With r²SCAN, we obtain for an O atom (bonded to 2 In, 1 Ga and 1 Zn; 2.73 Å from the defect) at interstitial H (charge +1; as a hydroxyl; nearest metals Zn at 2.4 Å, Zn at 2.4 Å, Zn at 2.4 Å, Ga at 2.4 Å and In at 2.7 Å) in reduced-density amorphous InGaZnO4 (ρ = 5.53 g cm⁻³) (remark: not checked against measurements; a learned potential made the glass; without the cell's charged background, about 0.2 eV higher per unit of positive charge; with the core hole its sign may differ) an initial-state contribution to the O 1s binding energy shift from the average over O atoms in the defect-free film of 0.73 eV and an O 1s binding energy shift in the initial-state approximation, relative to the same atom without the defect of 0.04 eV.